formula & space group & theory & remark & net magnetization [μ_B/atom] \\
\hline
Na3Cr4O8 & R3m & r2SCAN meta-GGA & the magnetic order is undecided & 0.3 \\
tetragonal CoLi$_{2}$OSe & I4/mmm & r2SCAN meta-GGA & - & 0.0 \\
SnS & Ama2, no. 40 & rev-vdW-DF2 & - & 0.0 \\
CsPdBr$_{3}$ & P6$_{3}$/mmc, no. 194 & r2SCAN+rVV10 & - & 0.0 \\
Li$_{2}$Ag$_{5}$F$_{12}$ & Pnnn, no. 48 & r2SCAN meta-GGA & - & 0.1 \\
K$_{2}$ZnPo$_{2}$ & Ibam, no. 72 & r2SCAN+rVV10 & - & 0.0 \\
PbCd(CN$_{2}$)$_{2}$ & I$\bar{4}$2d, no. 122 & r2SCAN+rVV10 & - & 0.0 \\
KYTi$_{2}$Te$_{6}$ & P$\bar{3}$1m, no. 162 & r2SCAN+rVV10 & - & 0.0 \\
Ba3Ag2AuBi3 & Cmcm & r2SCAN meta-GGA & - & 0.0 \\
FeCrO$_{4}$ & I$\bar{4}$m2, no. 119 & r2SCAN+U & the magnetic order is undecided & 0.7 \\
RaCuScSe3 & Cmcm & HSE06 hybrid DFT & - & 0.0 \\
MnPdF$_{6}$ & Fm$\bar{3}$m, no. 225 & DFT (PBE) & - & 0.6 \\